DFT results

When an O atom (bonded to 1 Ga at 1.89 Å, 2 Zn at 2.00 to 2.02 Å and 1 Hf at 2.32 Å; 2.8 Å from the defect's centre; 0.6 Å into the amorphous InGaZn4O7 from the interface) at an O vacancy with 2 N in place of 2 O beside it (charge 0; 1.1 Å into the amorphous InGaZn4O7 from the interface) in a stack of amorphous HfO2 on amorphous InGaZn4O7 is calculated with r²SCAN ΔSCF on HSE06 geometries (remark: atoms' shifts narrowly missed their lab check; one small model of the interface; includes a wider rearrangement of the stack), the O 1s chemical shift from the average binding energy in the bulk-like region of the amorphous InGaZn₄O₇ in the absence of the defect is -0.54 eV.
When Ag segregated at the Σ9 (221)[11̄0] symmetric tilt grain boundary in fcc Rh (substituting on the most compressed Rh site, one solute atom per 0.87 nm²) is calculated with r²SCAN (remark: this method missed its lab check), the energy change on moving the solute from a substitutional site in bulk Rh to the segregation site is -0.06 eV.
We ran r²SCAN+rVV10//rev-vdW-DF2 on the reaction Pt(CH2CHCH2)2* → Pt(CH2CHCH2)(CH2CHCH)* + H* on Si-terminated PtSi(011) (axes b < a < c) precovered with 3.8 CH3 per nm² (1.58 nm² cell) (remark: the same calculation in rev-vdW-DF2 missed its lab check on clean surfaces' barriers; the layer rearranges into a higher form than its reference, and a lower one may exist; the barrier may be too high, as the path starts above the reactants' lowest state; the barrier may be too low, as DFT didn't follow the whole path) and found that its E_TS − E_IS, with the adsorbed reactant as initial state is 1.43 eV.
We ran r²SCAN on HSE06 geometries on a C–Si defect pair (C_Al–Si_Al) in α-aluminium oxide (charge -1, spin 1/2, about C1 symmetry, nucleus: Al with 6 O at 1.83 to 2.10 Å, 3.13 Å from the atom with the most spin) (remark: the isotropic part lacks core polarization) and found that its ²⁷Al Fermi contact coupling A_iso is 14.3 MHz and its ²⁷Al anisotropic hyperfine constant b (A∥ = a + 2b) is 1.51 MHz.